With r²SCAN+D3(BJ), we obtain for Mg₄SrRb (F-43m) (remark: doubtful) an electronic DOS in a window of about ±0.2 eV centered on the Fermi energy of 0.769 states/eV per atom.
With rev-vdW-DF2, we obtain for RuYGeSi₂ (Fmm2) an electronic DOS in a window of about ±0.4 eV centered on the Fermi energy of 0.359 states/eV per atom.
Calculations on Zr₃S₂Se₄ (R3) (+1% uniaxial strain along [0001]) with PET-OMat-S+D3(BJ) (machine-learned potential) (remark: without LO-TO splitting) yield a maximum zone-center phonon frequency (no LO-TO splitting) of 309 cm⁻¹.
With GGA-PBEsol, we obtain for AlAgCo₂ (Fmmm) (remark: doubtful: it relaxed to a cell whose proportions differ from the given one's by over 8%) an electronic DOS in a window of about ±0.4 eV centered on the Fermi energy of 1.282 states/eV per atom, a spin polarization near EF of -71.20 %, a largest normal-mode wavenumber at the simulation cell's Brillouin-zone center of 323.1 cm⁻¹ and a highest spin moment of any atom of 1.144 μB.